Calculated properties

[r2SCAN] Ge₉Si₇ [Cm], neutral vacancy on the germanium sublattice (V_Ge) (site 3 of 9), 48-atom cell: calculated maximum gap around the Fermi energy = 0.244 eV, calculated HOMO-LUMO gap = 0.000 eV
[r²SCAN+rVV10] CoS₂Cl₂ [C2/m], selenium on the sulfur site (Se_S) (3-fold site), 1 in 12: calculated maximum gap around the Fermi energy = 0.660 eV, calculated HOMO-LUMO gap = 0.660 eV
[r2SCAN] HgTe [P3221]: calculated maximum gap around the Fermi energy = 0.964 eV, calculated HOMO-LUMO gap = 0.964 eV [experimental value: HgTe (phase not stated): band gap = 0.0 eV (zero-gap material)]
[HISS] In₄AlAs₅ [I4̄]: calculated maximum gap around the Fermi energy = 1.351 eV, calculated HOMO-LUMO gap = 1.351 eV
[MS1] Cs₂Li₂ThSe₄ [C2/m], neutral vacancy on the selenium sublattice (V_Se) (3-fold site), 27-atom cell: calculated maximum gap around the Fermi energy = 1.929 eV, calculated HOMO-LUMO gap = 0.407 eV
[WC] zincblende CdS, arsenic on the cadmium site (As_Cd), 1 in 16: calculated maximum gap around the Fermi energy = 1.158 eV, calculated HOMO-LUMO gap = 0.000 eV [experimental value: undoped CdS (zincblende, F-43m): band gap = 2.4 eV (300 K, direct)]
[DD-RSH-CAM] MnNiSe2O8 [P-3m1], neutral Se vacancy, 36-atom cell (remark: not the ground state; doubtful): calculated maximum gap around the Fermi energy = 3.395 eV, calculated HOMO-LUMO gap = 3.395 eV, net spin magnetisation per cell = 15 μB
[DD-RSH-CAM] Rb₂CaCdF₆ [Fm3̄m], mercury on the cadmium site (Hg_Cd), 1 in 4: calculated maximum gap around the Fermi energy = 9.976 eV, calculated HOMO-LUMO gap = 9.976 eV